DFT results

According to GGA-PBEsol, a single Rh vacancy on RhSi(100) (B20 phase, Rh/Si termination) (without reconstruction, thermodynamically most stable termination) (remark: not checked against measurements) has an effective energy of formation at 300 °C with respect to the bulk stoichiometric crystal of 1.11 eV. According to RPBE//rev-vdW-DF2, the reaction acac* → CH3C(O)CHC(CH2)O* + H* on Si-terminated NiSi2(111) (acac: acetylacetonate) (remark: not checked against measurements) has a ΔrE for separately adsorbed species of 0.10 eV. At the LAK on r2SCAN geometries level, an O atom (neighbours Zn at 2.01 Å (which has 4 O), In at 2.12 Å (3 O), In at 2.16 Å (5 O), In at 2.34 Å (6 O); 2.65 Å from the defect) at an O vacancy holding two H (charge 0; as two H on metals; the missing O was bonded to 3 In and 1 Ga; nearest metals Ga at 1.9 Å, In at 2.3 Å, In at 2.3 Å, In at 2.4 Å and In at 3.5 Å) in amorphous In-Ga-Zn-O (In:Ga:Zn = 5:1:3) (remark: such values missed their lab check; a learned potential made the glass) shows an oxygen-17 quadrupolar coupling C_Q of 3.16 MHz and an electric-field-gradient (EFG) asymmetry η of 0.02. According to harmonic transition-state theory on RPBE//rev-vdW-DF2, cyclo[CCHCH2CHCHCHCH2CH]* + O* → cyclo[CCCH2CHCHCHCH2CH]* + OH* on Rh(111) has a common logarithm of the rate constant of the forward reaction in s⁻¹ per site, at 200 °C and unit coverages of 0.1, a common logarithm of the rate constant of the forward reaction in s⁻¹ per site, at 300 °C and unit coverages of 2.5, a common logarithm of the rate constant of the forward reaction in s⁻¹ per site, at 400 °C and unit coverages of 4.1 and a common logarithm of the rate constant of the back reaction in s⁻¹ per site, at 300 °C and unit coverages of 3.8. At the optB86b-vdW on r2SCAN geometries level, Ru dissolved in hexagonal Os (space group P6_3/mmc) (remark: the same calculation in r2SCAN missed its lab check on differences between solutes) shows an equilibrium activation energy for diffusion by the vacancy mechanism, relative to its most stable site of 6.36 eV. According to B2GP-PLYP-D3(BJ)//ωB97X-D3(BJ), the gas-phase dissociative electron attachment e⁻ + CH2SiMe3 → SiMe3⁻ + CH2 (parent molecule: trimethylsilylmethyl radical) (remark: not checked against measurements) has an Eth (thermochemical, 0 K) of 3.53 eV. At the transition-state theory on r2SCAN+rVV10 level, the reaction Si-Si + H2O → Si-OH + H-Si of one molecule with one Si-Si bond in amorphous Si40C44H60 (SiC:H, [H] = 42 at.%) (breaking one 2.4 Å bond picked to give a low-energy transition state, where the target Si bonds to 3 C and 1 Si and the outgoing Si to 3 C and 1 Si, making angles of 96°, 101° and 118° with the bond being broken) (remark: not checked against measurements; the glass is a bond-switching model; other bonds change too; may be several orders of magnitude too high; no tunnelling or back reaction) shows a log10 rate coefficient (s⁻¹, molecule already at the bond, 25 °C) of -16.1 and a log10 of the reaction rate per bond in s⁻¹ at 25 °C, in equilibrium with the gas at 1 bar of -16.2. According to RPBE//rev-vdW-DF2, the reaction Ru(PhEt)(chd)* → Ru(chd)* + PhEt* on Ru(0001) precovered with 1.3 PhEt per nm² (1.59 nm² cell, PhEt: ethylbenzene, chd: 1,3-cyclohexadiene) (remark: the clean surface's value is doubtful; the saddle is mainly another motion than the bond's breaking) has a transition-state energy relative to that on the clean surface, both referenced to the gas phase of 0.61 eV. According to r²SCAN, the point defect Ge_Si in low quartz (SiO2) (spin-polarized, total moment 0 μB at charge state 0 and 1 μB at charge state -1) (remark: the same atoms are lower as another defect; one vibration describes it poorly; such values missed their lab check) has a Huang–Rhys S of the final charge state 0 after a vertical transition at the geometry of charge state -1 of 87, an effective harmonic phonon energy of the q = 0 potential energy curve in the 0/-1 configuration coordinate diagram of 28 meV, an effective harmonic phonon energy of the q = -1 potential energy curve in the 0/-1 configuration coordinate diagram of 31 meV and an emission bandwidth at 0 K for hole capture by a center of charge -1 of 0.71 eV. At the binary-encounter-Bethe (BEB) theory on Hartree-Fock orbitals with an ωB97M-V threshold level, gaseous EtCHO (name: propanal) (remark: not checked against measurements) shows a total cross section for ionization by electron impact at 70 eV of 8.54 Å², a total cross section for ionization by electron impact at 100 eV of 8.54 Å², a total cross section for ionization by electron impact at 200 eV of 7.01 Å², a total cross section for ionization by electron impact at 500 eV of 4.21 Å² and a total cross section for ionization by electron impact at 1000 eV of 2.58 Å². According to PBE0-D3(BJ)//ωB97X-D3(BJ), the gas-phase dissociative ionization e⁻ + HfCl3(SMe) → HfCl3 + SMe⁺ + 2 e⁻ (remark: not checked against measurements) has an Eth (thermochemical, 0 K) of 12.93 eV. At the HSE level, the point defect O_i in β-Si3N4 (charge +1, spin 1/2, about C1 symmetry, nucleus: Si with 1 O at 1.66 Å and 3 N at 1.68 to 1.70 Å, 2.73 Å from the atom with the most spin) (remark: the isotropic part lacks core polarization) shows an eigenvalue of A(²⁹Si) closest to zero of -28.9 MHz, a ²⁹Si hyperfine parameter A2 (principal values ordered by magnitude) of -29.5 MHz and a largest-magnitude principal component of A(²⁹Si) of -42.1 MHz.